Calculated properties

cubic perovskite SrNbO₃ [Pm3̄m], (110) facet | r²SCAN | WF 2.86 eV
Ta₂MoFe [Fm3̄m], (211) facet | r²SCAN | WF 3.99 eV
CaY₃O₂N₂ [I4/mmm], (100) facet | r²SCAN | WF 2.08 eV
VMo₂ [P3̄m1], (101̄2) facet | r²SCAN | WF 4.02 eV
NiCu3 [Pm-3m], (111) surface, no spin | r²SCAN | WF 4.89 eV
Tm₃S₄ [C2/m], (001) facet | r2SCAN+rVV10 | WF 3.62 eV
TaNb₂Mo₃ [P3̄m1], (101̄0) facet | r²SCAN | WF 3.86 eV
BaCu2 [P6/mmm], (10-11) surface | r2SCAN+rVV10 | WF 2.69 eV
ZnSb₂ [C2/c], (112̄) facet | r²SCAN | WF 4.90 eV
AgTiS2 [P63/mmc], (10-10) surface | PBEsol | WF 4.89 eV
Zr₆N₅ [C2/m], (101̄) facet | r²SCAN | WF 2.68 eV
alpha-Zr, (112̄0) facet | r2SCAN+D4 | WF 3.07 eV [experiment: Zr (P63/mmc): work function = 4.13 eV (thermionic emission)]
ErNi₂P₂ [I4/mmm], (103) facet, treated as non-magnetic | r²SCAN | WF 4.06 eV
LuTi2B4C [R-3m], (01-18) surface | r²SCAN | WF 3.96 eV
MnP-type PtGe [Pnma], (210) surface | r²SCAN | WF 5.01 eV
AgCd₃ [Pmmn], (100) facet | r²SCAN | WF 3.93 eV
ScHf3S6 [C2/m], (131) surface | r2SCAN+rVV10 | WF 3.83 eV
Mg₂RhAg [Fm3̄m], (111) facet | PBEsol | WF 3.88 eV
V₂Mo₃H [I4̄m2], (001) facet | PBEsol | WF 4.35 eV
Cr2N [P21/c], (012) surface | r²SCAN | WF 4.49 eV [experiment: Cr2N (P-31m): work function = 3.45 eV (film, ion-plasma coating, glow-discharge cleaned, contact potential difference)]
BaIrSi₃ [I4mm], (110) facet | r²SCAN | WF 3.36 eV
AuCu3-type LuGa₃, (211) facet | PBEsol | WF 3.93 eV
Ca4YO5 [I4/m], (110) surface | r²SCAN | WF 3.01 eV
CoRu₃Ga₄ [Im3̄m], (211) facet | r²SCAN | WF 4.65 eV